[PBEsol+DMFT] NiCo₇ [Fm3̄m]: largest lasting moment of a d shell in the paramagnet = 0.732 μB, largest instantaneous moment of a d shell = 1.601 μB, mass enhancement of the quasiparticles = 2.171
[r2SCAN meta-GGA] In₆P₃As₂Sb [P1], germanium atom occupying an arsenic lattice site, 1 in 6: substitution energy = 1.46 eV